With HSE06, we obtain for the (110) surface of MgZrPdCu [F-43m] (13.6 Å film) a work function of 3.72 eV.
Calculations on an ordered Mg0.5Zn0.5Se(100) slab [Pmn2_1] (film 10.2 angstroms in thickness) with SevenNet-0 (machine-learned potential) yield a surface energy of 0.42 J/m2.
With HSE06, we obtain for Hg7ZnAsTe7 [Cm] (far pair) a theoretical gap between filled and empty levels of 0.000 eV.
Calculations on the (110) surface of Fe4RhPd4 [I4/mmm] (11.2 Å film) with HSE06 yield a theoretical band gap of 0.00 eV.
With r2SCAN, we obtain for a neutral missing Bi atom (v(Bi)) (site 1 of 3) in La2RhBi4 [P-4m2] (pure-element reservoirs, 28-atom supercell) a formation energy of 0.94 eV.
With HSE12, we obtain for the (100) surface of SrMnGe [P4/nmm] (9.9 Å film) (remark: doubtful) a work function of 2.88 eV.
Calculations on Co6NiCu3 [P3m1] with LDA yield a density of states within about 0.4 eV of the Fermi level of 1.085 states/eV per atom, a spin polarisation near the Fermi level of -47.38 % and a largest spin moment on one atom of 1.542 μB.
With LDA, we obtain for a Na-for-Se substitution (Na(Se)) (site 2 of 2) in ε-indium monoselenide (1 out of 16) (remark: doubtful) a net spin moment of the cell of 0.413 μB and a largest spin moment on one atom of 0.022 μB.
With LDA, we obtain for Sr2IrRhO8 [C2] a density of states within about 0.4 eV of the Fermi level of 0.796 states/eV per atom.
With PBEsol, we obtain for a (11-20)-cut slab of Ca2LaAg2Ge2 (approximately 11 Å thick, indexed in the ordered unit cell, with Li on the outermost Ag sites) a density of states within about 0.2 eV of the Fermi level of 0.489 states/eV per atom.
With DD-r2SCANH, we obtain for a neutral interstitial O atom (O(i)) in ordered In0.5Ga0.5Se0.875Te0.125 [Pm] (32 atoms per supercell) a theoretical widest gap near the Fermi level of 1.689 eV and a theoretical gap between filled and empty levels of 1.689 eV.
With rVV10, we obtain for Y2NiGe2 [C2/m] a theoretical band gap of 0.00 eV.
Calculations on Si substituting for In (site 2 of 5) in In5Al2P7 [P1] (1 in 10) with r2SCAN yield a lattice constant a of 4.095 Å, a lattice constant b of 7.008 Å, a lattice constant c of 12.11 Å, a mean distance from the doped site to its 4 nearest neighbours of 2.288 Å and a change in volume per atom of -2.012 %.
With CAM-B3LYP, we obtain for ordered Cd0.875Zn0.125Se0.625Te0.375 [P3m1] a theoretical widest gap near the Fermi level of 3.244 eV and a theoretical gap between filled and empty levels of 3.244 eV.
Calculations on an ordered Ga0.6Al0.4As0.4Sb0.6(100) slab [I-4m2] (film 4.2 angstroms in thickness) with HSE06 (remark: doubtful: the cells may differ in a second way, such as a distortion that only some of them made, so their differences needn't come from the stated change) yield a distance between the film's outermost nuclei of 3.508 Å.
Calculations on the (11-20) surface of NiPtO3 [R-3] (7.7 Å film) with r2SCAN (remark: not the ground state) yield a largest spin moment on one atom of 1.583 μB.
With PET-MAD-S 1.6 (machine-learned potential), we obtain for Mg3Si2 [P4_32_12] an elastic constant C11 of 52.60 GPa, an elastic constant C12 of 55.08 GPa, an elastic constant C13 of 55.02 GPa, an elastic constant C33 of 91.37 GPa and an elastic constant C44 of 27.80 GPa.
With r2SCAN, we obtain for Cu2ZrTe3 [C2/m] a mean distance from Te to its 3 nearest neighbours of 2.661 Å.
Calculations on a Hf6AlN(11-20) slab [R-3] (film 4.1 angstroms in thickness) with PET-OMAD-S (machine-learned potential) yield a surface energy of 1.97 J/m2.
With PBEsol, we obtain for Fr9Bi2Sb [Immm] a density of states within about 0.4 eV of the Fermi level of 0.582 states/eV per atom, a highest zone-centre vibration of the computed cell of 64.04 cm⁻¹ and an energy of mixing from Fr3Bi and Fr3Sb in the Fm-3m structure of 0.179 meV/atom.
With PBEsol, we obtain for a (001)-cut slab of VW (slab thickness ca. 9 Å, Miller indices {110} in the underlying cubic lattice, Cr substitution at the outermost V positions) a density of states within about 0.2 eV of the Fermi level of 0.854 states/eV per atom.
Calculations on a (11-20)-oriented surface of CsAuF6 (cesium hexafluoroaurate) [R-3m] (film 12.1 angstroms in thickness) with PBEsol+D3 yield a theoretical smallest direct gap of 1.878 eV.
Calculations on an In-for-Ga substitution (In(Ga)) (next to 1 N) in Ga3N2P [P3m1] (1 out of 12) with PBEsol yield a density of states within about 0.4 eV of the Fermi level of 0.096 states/eV per atom.
With r2SCAN, we obtain for a Cr2NiB2(100) slab [Immm] (film 10.6 angstroms in thickness) a surface energy of 4.03 J/m2.
With HSE06, we obtain for a neutral interstitial C atom (C(i)) in VPd6Sb [P4/mmm] (32 atoms per supercell) a density of states within about 0.4 eV of the Fermi level of 0.356 states/eV per atom, a spin polarisation near the Fermi level of 22.26 %, a net spin moment of the cell of 7.631 μB and a largest spin moment on one atom of 2.019 μB.
Calculations on a rock-salt yttrium antimonide(001) slab (film 12.2 angstroms in thickness) with HSE12 yield a work function of 4.03 eV.
With PET-OMat-S+D3(BJ) (machine-learned potential), we obtain for a neutral Pt interstitial in ZrPtSe4 [C2/m] (36-atom cell, from the pure elements) a formation energy of 0.55 eV.
With HSE06, we obtain for N substituting for O (site 1 of 4) in Mg7ZnO8 [Pmmm] (1 in 16) (remark: doubtful: the run may have ended in a false, metastable or unconverged electronic or spin state) a theoretical widest gap near the Fermi level of 3.562 eV, a theoretical gap between filled and empty levels of 0.075 eV and a largest spin moment on one atom of 0.541 μB.
Calculations on a ZrTi2C3(110) slab [I4/mmm] (film 4.4 angstroms in thickness) with LDA yield a density of states within about 0.2 eV of the Fermi level of 0.226 states/eV per atom.
Calculations on 4Hb-tantalum disulfide with r2SCAN+SOC yield a density of states within about 0.4 eV of the Fermi level of 0.493 states/eV per atom.
With r2SCAN, we obtain for an Y3Ru2Au(110) slab [P4/mmm] (film 4.8 angstroms in thickness) a surface energy of 1.27 J/m2.
Calculations on an OsTlO3(11-20) slab [R-3] (film 8.2 angstroms in thickness) with PBEsol yield an ionization energy of 4.32 eV.